DFT results

At the LAK on r²SCAN geometries level, a Zn atom (bonded to 4 O at 1.93 to 2.08 Å) in amorphous indium-zinc oxide (1:5 In:Zn) (pristine, quenched model 4) (remark: such values missed their lab check; a learned potential made the glass; the sign means little, as η is near 1) shows a quadrupole coupling C_Q of ⁶⁷Zn of 24.0 MHz. According to rev-vdW-DF2, the band of the C-H stretch of CH3 bonded to N (the 3rd highest in wavenumber of 3 such; 2 modes per cell) at the reacting site after the step SiMe3(NMe2) → SiMe3* + NMe2* on MgO(100), clean surface (computational cell 1.4 nm² in area) (remark: the product may have lower forms) has a mean length of the stretching bonds of 1.133 Å. According to r²SCAN+rVV10, the etch step (*Ge)2(*GeF)GeF + HCl(g) → (*Ge)2GeClF + *GeHF (HCl breaking the Ge-Ge dimer bond) on F/Ge(100)-(2×1) with F-Ge-Ge-F dimers (simulation box with 1.28 nm² in-plane area) has a change in the cell's outward dipole (at the transition state, from the surface before the step) of 0.49 e Å, a Hirshfeld charge of the reacting Cl atom (at the transition state) of 0.13 e, a Hirshfeld charge of the reacting H atom (at the transition state) of 0.09 e and a change in the cell's outward dipole (with the products adsorbed, from the surface before the step) of 0.30 e Å. At the HSE06 on r²SCAN geometries level, an O atom (bonded to 3 Ga; 3.09 Å from the defect) at interstitial H (charge +1; as a hydroxyl; nearest metals Ga at 2.3 Å, Zn at 2.5 Å, Zn at 2.5 Å, Ga at 2.9 Å and Ga at 3.1 Å) in amorphous gallium-zinc oxide (2:1 Ga:Zn) (remark: such values missed their lab check; a learned potential made the glass) shows a quadrupole coupling C_Q of ¹⁷O of 6.34 MHz. At the HISS level, V_O–F complex near the a-ZrO2/a-Al2O3 interface (5.2 Å from interface 1 on the amorphous Al2O3 side) (remark: one site in one model; a metastable level in HSE06; a nearby site is lower; a lower state of another sort isn't counted; the same calculation in HSE06 missed its lab check) shows a transition level above valence band of amorphous ZrO2 (+2/+1) of 1.34 eV. According to r²SCAN, Sc_Ga in GaAl7N8 (Cm) (alloy with ordered site occupancies) has a unpaired electrons (charge +1) of 1 and a unpaired electrons (charge 0) of 0.0. According to HSE06 at r²SCAN's lattice, Na_Ga in gallium nitride (GaN) (charge state +1, C_3v symmetry) (remark: the ground state's spin is unsure) has a mean distance from Na to 4 N neighbours (for the defect's Na) of 2.230 Å. According to GGA-PBEsol, the band of the rock of CH3 bonded to Si (mixed with the antisymmetric Si-C stretch of CH3 bonded to Si; the 3rd highest in wavenumber of 3 such; 2 modes per cell) at the reacting site before the step O-SiMe3* + HfCl4 → O-HfCl3* + SiMe3Cl (earlier: SiMe3(NMe2) binds at O-H and loses NMe2 as HNMe2) on SiO2(101) (α-cristobalite, 4.9 single silanols/nm²) (computational cell 1.6 nm² in area) (remark: not checked against measurements; less sure, as it couples to atoms that were held) has an infrared intensity (per cell, field normal to the surface) of 0.1 km/mol.